{"formula": "orthorhombic ZrSi₂", "sg": "Cmcm", "case": "freestanding 3.22-nm-thick (010)-oriented thin film, 21 atomic layers thick, terminated on each side by Si 2.14 Å above the next Zr plane before relaxation, current in the [001] direction at 300 K", "xc": "PBEsol + non-self-consistent spin-orbit coupling on rescaled r²SCAN geometries", "remark": "not checked against measurements", "ballistic electrical conductance per unit width with a rigid -0.2 eV shift of the Fermi level [G₀/nm]": 17.4, "ballistic electrical conductance per unit width with a rigid -0.1 eV shift of the Fermi level [G₀/nm]": 17.1, "ballistic electrical conductance per unit width with a rigid +0.1 eV shift of the Fermi level [G₀/nm]": 16.0, "ballistic electrical conductance per unit width with a rigid +0.2 eV shift of the Fermi level [G₀/nm]": 15.3}
{"formula": "isolated neutral Re–Ir atom pair", "case": "lowest-energy state found, with respect to the isolated atoms", "xc": "scalar-relativistic r²SCAN", "remark": "not checked against measurements", "interatomic potential energy U(r) at r = 0.45 Å [eV]": 7595.9, "interatomic potential energy U(r) at r = 0.5 Å [eV]": 5333.9, "interatomic potential energy U(r) at r = 0.6 Å [eV]": 2696.1, "interatomic potential energy U(r) at r = 0.7 Å [eV]": 1472.9, "interatomic potential energy U(r) at r = 0.8 Å [eV]": 839.6, "interatomic potential energy U(r) at r = 0.9 Å [eV]": 491.1}
{"formula": "pristine (110) facet of Ta", "case": "ordered monolayer of the thiol C11H25NS (R-SH → RS* + ½ H2, R = 11-aminoundecyl), 3.72 × 10¹⁴ molecules/cm², 2 per cell", "xc": "rev-vdW-DF2", "remark": "not checked against measurements", "SAM formation energy per molecule vs the unfunctionalized surface and gas-phase precursor (negative if exothermic) [eV]": -3.76, "SAM formation energy per area vs the unfunctionalized surface and gas-phase precursor (favorable when negative) [eV/nm²]": -14.0, "surface work function prior to functionalisation [eV]": 5.06}
{"formula": "amorphous In-Zn oxide (In:Zn = 5:1)", "case": "O atom (bonded to 3 In; to 4 In without the defect; 2.58 Å from the defect) at an O vacancy holding one H (charge +1; as H on metal; the missing O was bonded to 2 In and 1 Zn; nearest metals Zn at 1.9 Å, In at 2.2 Å, In at 2.6 Å, Zn at 2.7 Å and In at 3.3 Å)", "xc": "HSE06 on r²SCAN geometries", "remark": "such values missed their lab check; a learned potential made the glass; includes a lasting rearrangement of the glass", "nuclear quadrupole coupling constant C_Q of ¹⁷O [MHz]": 5.72}
{"formula": "amorphous In-Ga-Zn-O (In:Ga:Zn = 10:1:1)", "case": "H atom (neighbours In at 1.95 Å (which has 4 O), In at 2.02 Å (4 O); nearest O at 2.72 and 2.80 Å) at an O vacancy holding one H (charge +1; as H on metal; the missing O was bonded to 4 In; nearest metals In at 2.1 Å, In at 2.1 Å, In at 2.5 Å, In at 2.9 Å and Zn at 3.7 Å)", "xc": "LAK on r²SCAN geometries", "remark": "such values missed their lab check, which had only other elements; a learned potential made the glass", "²H C_Q [MHz]": 0.042, "asymmetry η_Q of the quadrupole coupling tensor": 0.52}
{"formula": "polar orthorhombic (Pca21) ZrO2 with Ge on 6.25% of the cation sites and Sn on 6.25% of the cation sites", "case": "stress-free, one quasi-random Zr28Ge2Sn2O64 cell, uniform polarization reversal with the polar and spacer layers swapping roles", "xc": "HSE06 on r²SCAN+rVV10 geometries", "computed band gap (at the transition state) [eV]": 5.47}
{"formula": "β-Si₃N₄", "case": "Pd substituting for Si, charge -2, spin 1, about Cs symmetry, nucleus: Si with 4 N at 1.66 to 1.75 Å, 3.19 Å from the atom with the most spin, mean of 2 alike", "xc": "DD-PBE0 on HSE06 geometries", "atomic spin population (Voronoi partitioning) [electrons]": 0.012}
{"formula": "the aqueous oxidation of the Si-Ge bond of SiH-Ge at a corner of a ten-atom cage cut from silicon and capped with H, as on a (111) face, with Si elsewhere (a cluster model of SiGe) by peracetic acid", "case": "3 further explicit waters, etchant at 1 mol/L, one-step oxidation", "xc": "r²SCAN-D4/SMD//B3LYP-D4", "remark": "this method missed its lab check; the change with temperature is unreliable; ωB97M-V's barriers for Ge and SiGe are far above those from measured etch rates", "log10 of the reaction rate per bond in 1/s from the Eyring equation at 80 °C with 1 M etchant": -0.5}
{"formula": "a-InGaZnO₄ with 6.9 surface OH sites per nm²", "case": "band of the antisymmetric W-F stretch of F bonded to W (one mode per cell) at the reacting site after the step O-H* + WF6 → O-WF5* + HF, 1.2 nm² supercell", "xc": "PBEsol", "remark": "not checked against measurements; one small patch, and a learned potential made the glass; the product may have lower forms", "out-of-plane IR intensity per cell [km/mol]": 5.5}
{"formula": "4H-SiC", "case": "Ga–N complex (Ga_Si–N_C), 4H polytype, charge 0, on the Si site with 4 C at 1.89 to 1.90 Å and the C site with 4 Si at 1.88 to 1.90 Å, atom: Ga with 3 C at 1.97 Å and 1 N at 2.09 Å, part of the defect", "xc": "r²SCAN ΔSCF", "remark": "such values missed their lab check, which had only other elements", "Ga 2p BE shift referenced to the gallium-on-silicon defect with charge -1 [eV]": 0.96, "Ga 2p initial-state CLS vs. Ga_Si (q = -1) [eV]": 0.86, "core-hole screening contribution to the Ga 2p binding-energy shift with respect to substitutional Ga_Si with charge -1 [eV]": 0.10}
{"formula": "RhCl(CO)₂ on Rh(211) with 7.5 preadsorbed CO per nm²", "case": "1.07 nm² surface supercell", "xc": "rev-vdW-DF2", "shortest Rh-Rh bond length at the adsorbate/surface interface [Å]": 2.62, "shortest C-Rh distance (adsorbate C, surface Rh) [Å]": 2.03, "shortest Cl-Rh distance (adsorbate Cl, surface Rh) [Å]": 2.37, "maximum Rh-C bond length within the adsorbate [Å]": 2.36, "maximum C-O bond length within the adsorbate [Å]": 1.17, "length of the Rh–Cl bond in the adsorbed state [Å]": 2.43}
{"formula": "V_O plus 2 N replacing 2 neighboring O, near the a-Al₂O₃/a-SiO₂ heterointerface", "case": "in the amorphous Al₂O₃, 0.6 Å away from interface 1", "xc": "r2SCAN", "remark": "one site in one model; one charge is only metastable; the glass itself may hold the carrier; a nearby site is lower; a lower state of another sort isn't counted; includes a wider rearrangement of the stack; the same calculation in HSE06 missed its lab check", "(+1/0) charge transition level above the VBM of amorphous Al₂O₃ [eV]": -0.14}
{"formula": "the first transition state in the aqueous cleavage of the Si-Si bond of Si(SiH3)F2-SiH3 (a cluster model of silicon) by F⁻", "case": "6 further explicit waters, etchant at 1 mol/L, associative path; at this point: Si-F forms and Si-O forms", "xc": "B3LYP-D4/C-PCM", "internuclear distance of the scissile Si–Si bond to the leaving group [Å]": 2.367, "imaginary frequency magnitude [cm-1]": 114}
{"formula": "zincblende SiGe", "case": "S substituting for Si, ordered alloy, 0 charge state, T_d symmetry", "xc": "r2SCAN", "remark": "the cell may be too small; may depend on the cell's size and k-points", "mean separation of the defect's sulfur atom from 4 neighbouring germanium atoms [Å]": 2.524, "net spin magnetic moment [Bohr magnetons]": 0}
{"formula": "amorphous In-Ga-Zn-O (In:Ga:Zn = 1:2:1)", "case": "O atom (bonded to 2 In and 1 Ga; 3.70 Å from the defect) at interstitial H (charge -1; as H on metal; nearest metals Zn at 1.6 Å, Ga at 1.8 Å, Ga at 2.6 Å, Ga at 3.2 Å and In at 3.2 Å)", "xc": "r2SCAN", "remark": "not checked against measurements; a learned potential made the glass; usually not the lowest form at this charge; includes a lasting rearrangement of the glass; without the cell's charged background, about 0.2 eV higher per unit of positive charge; with the core hole its sign may differ", "initial-state O 1s core-level shift (CLS) from the mean O binding energy in the defect-free film [eV]": -0.80, "O 1s BE shift (initial state only, same atom, defective minus pristine) [eV]": -0.63}
{"formula": "hydroxylated α-Al₂O₃(0001) (15.3 bridging OH/nm²)", "case": "band of the symmetric Ru-C stretch of CH bonded to two C and Ru (one mode per cell) at the reacting site after the step O-H* + RuCp2 → O-Ru(C5H5)* + CpH, 1.4 nm² supercell", "xc": "r²SCAN+rVV10", "remark": "the product may have lower forms; less sure, as it couples to atoms that were held", "weight of the assigned motion in the band [%]": 55}
{"formula": "initially bare NbN(100) after substitution of 1.3 N/nm² by O", "case": "reaction N(surface) + 1/2 O2(g) → O(surface) + 1/2 N2(g), surface unit cell of 0.78 nm²", "xc": "RPBE//r²SCAN+rVV10", "remark": "not checked against measurements; a rebuilt layer, which a real surface needn't reach", "avg. reaction energy, zero to current coverage [eV]": -2.12}
{"formula": "dicobalt hexacarbonyl tert-butylacetylene adsorbed on hydroxylated hexagonal La2O3(0001), with 10.0 OH per nm²", "case": "coverage 0.83 per nm², intact", "xc": "ωB97M-V//r²SCAN+rVV10", "remark": "not checked against measurements; one of several forms of this termination; the surface is metastable, as it has a lower form; a bond of the surface opens", "E_ads (negative for stable adsorption) [eV]": -1.51}
{"formula": "gaseous SiH(OMe)3", "case": "name: trimethoxysilane", "xc": "G0W0@ωB97X-D3(BJ)//ωB97X-D3(BJ)", "electron binding energy of occupied level 7, numbered downward from the highest with degenerate levels taken together [eV]": 15.7, "electron binding energy of occupied level 8, numbered downward from the highest with degenerate levels taken together [eV]": 15.9, "electron binding energy of occupied level 9, numbered downward from the highest with degenerate levels taken together [eV]": 16.3, "electron binding energy of occupied level 10, numbered downward from the highest with degenerate levels taken together [eV]": 16.7, "electron binding energy of occupied level 11, numbered downward from the highest with degenerate levels taken together [eV]": 18.3}
{"formula": "pristine (111) facet of Ni", "case": "ordered monolayer of the alkyne C14H26 (R-C≡CH → RCC* + ½ H2, R = dodecyl), 3.85 × 10¹⁴ molecules/cm², 1 per cell", "xc": "r²SCAN+rVV10 on rev-vdW-DF2 geometries", "remark": "this kind of calculation missed its lab check; such changes were mostly too negative", "work function change upon coating [eV]": -1.24}
{"formula": "non-crystalline Ga-Zn oxide of metal composition Ga:Zn = 5:1", "case": "O atom (bonded to 3 Ga at 1.87 to 2.19 Å), defect-free, melt-quenched sample 8", "xc": "LAK on r²SCAN geometries", "remark": "such values missed their lab check; a learned potential made the glass", "nuclear quadrupole coupling constant C_Q of ¹⁷O [MHz]": 4.20}
{"formula": "rutile SnO₂", "sg": "P4₂/mnm", "case": "Ga–N complex (Ga_Sn–N_O), charge -1, spin 1/2, about C2v symmetry, nucleus: Sn with 6 O at 2.04 to 2.07 Å, 4.76 Å from the atom with the most spin", "xc": "DD-PBE0 on HSE06 geometries", "atomic spin population (Voronoi partitioning) [electrons]": -0.001}
{"formula": "diamond cubic Si", "sg": "Fd-3m", "case": "Pt on Si's site next to interstitial C, net spin 0 μB at charge 0 and 1 μB at charge -1, in a metastable form at charge -1", "xc": "r2SCAN", "remark": "the same atoms are lower as another defect; the spin is unsure; such values missed their lab check", "emission bandwidth at 0 K for electron capture by a center of charge 0 [eV]": 0.08, "full width at half maximum of the emission band at 0 K for hole capture at charge -1 [eV]": 0.07}
{"formula": "monoclinic ZrO₂", "case": "Al–Y complex (Al_Zr–Y_Zr), charge -1, spin 1/2, about C1 symmetry, nucleus: Zr with 7 O at 2.05 to 2.28 Å, 6.76 Å from the atom with the most spin", "xc": "HSE06", "remark": "this charge is never the stable one; the isotropic part lacks core polarization", "⁹¹Zr anisotropic hyperfine coupling constant b (A∥ = a + 2b) [MHz]": -0.23}
{"formula": "InP", "case": "In on the P site, charge 0, spin 1, about C3v symmetry, nucleus: In with 4 In at 2.65 to 2.79 Å, part of the defect and with the most spin", "xc": "PBEsol on HSE06 geometries", "remark": "the isotropic part lacks core polarization", "¹¹⁵In isotropic hyperfine constant [MHz]": -63.6, "¹¹⁵In anisotropic HF coupling A_aniso (A∥ = A_iso + 2A_aniso) [MHz]": -62.1}
{"formula": "SiH₂Cl–H bond-breaking step SiH₃Cl* → SiH₂Cl* + H* on Si-terminated t-WSi₂(112) with 4.0 N(CH₃)₂ nm⁻² preadsorbed", "case": "1.24 nm² surface supercell", "xc": "r²SCAN+rVV10//rev-vdW-DF2", "remark": "the same calculation in rev-vdW-DF2 missed its lab check on clean surfaces' barriers", "activation energy from the adsorbed reactant [eV]": 0.69, "E_TS − E(separately adsorbed products) [eV]": 1.44, "transition-state energy referenced to the vapour-phase reactant [eV]": 0.35}
{"formula": "(0001)-oriented GaN with a surface that is 2×2 reconstructed with N adatoms and otherwise covered by adsorbed hydrogen", "case": "reaction OH* + H* → H2O(g) (recombinative desorption) at an adatom and the nearest rest atom (N-H and Ga-OH), surface cell area 1.05 nm²", "xc": "HSE06-D3(BJ)//r²SCAN+rVV10", "remark": "not checked against measurements; other bonds change too", "ΔE_rxn (separated products) [eV]": 3.57, "energy of reaction to the adsorbed products (desorption not included) [eV]": 0.00, "energy of desorption of the gaseous product [eV]": 3.56}
{"formula": "subsurface interstitial S under the Si-terminated NbSi2(10-12) surface", "case": "1.0 S atoms/nm², most stable site 2.15 to 4.3 Å deep", "xc": "rev-vdW-DF2", "remark": "metastable, as a structure with a displaced host atom lies over 1 eV lower", "frozen-host frequency of the lowest-lying of the three vibrational modes of the sulfur atom [cm-1]": 238, "median of the three sulfur vibration frequencies in the rigid-lattice approximation [cm-1]": 284, "vibrational wavenumber of S in the frozen host (highest of its three modes) [cm-1]": 297}
{"formula": "near-interface N vacancy with incorporated Cl in the Si₂N₂O/Si(001) stack", "case": "0.2 Å from interface 1 on the Si side", "xc": "r2SCAN", "remark": "one site in one model; the same calculation in HSE06 missed its lab check", "energy of the +2/+1 charge transition level above the valence-band maximum of silicon [eV]": 0.00, "energy of the +1/0 charge transition level above the valence-band maximum of silicon [eV]": 0.47}
{"formula": "SiHCl₃* on acac-precovered Si-terminated CoSi₂(111) (3.4 acac per nm²)", "case": "1.49 nm² cell, acac: acetylacetonate", "xc": "RPBE//rev-vdW-DF2", "remark": "the same calculation in rev-vdW-DF2 missed its lab check on clean surfaces; the layer rearranges into a lower form than its reference; the layer has a lower arrangement that the search missed", "adsorption energy (negative values indicate binding) [eV]": 0.20}
{"formula": "O vacancy with added H near the amorphous HfO₂/amorphous InGaZnO₄ interface", "case": "in the amorphous InGaZnO₄, 2.0 Å away from interface 2", "xc": "HSE06", "remark": "one site in one model; one charge is only metastable; the glass itself may hold the carrier; the passivant doesn't stay bonded at the defect; includes a wider rearrangement of the stack; its depth differs with its charge; this method missed its lab check", "(+3/+2) charge transition level above the VBM of amorphous InGaZnO₄ [eV]": 3.35, "(+3/+1) charge transition level above the VBM of amorphous InGaZnO₄ [eV]": 2.78}
{"formula": "Se-substituted tetragonal Hf₀.₅Zr₀.₅O₂ (P42/nmc) with Se on 6.25% of the anion sites", "case": "fully relaxed Hf₁₆Zr₁₆O₆₀Se₄ supercell, one special quasi-random structure", "xc": "PBEsol", "remark": "the same calculation in r2SCAN+rVV10 missed its lab check; the tetragonal cell is distorted, and is tetragonal only on average", "relative energy with respect to the ferroelectric Pca2_1 phase [meV per formula unit]": 36.4}